Calculated properties

[DFT-r2SCAN] tetrataenite (NiFe), neutral nickel vacancy defect (Vac_{Ni}), 32-atom cell, Ni-rich (remark: doubtful: it includes the strain energy of another functional's geometry): formation energy = 2.01 eV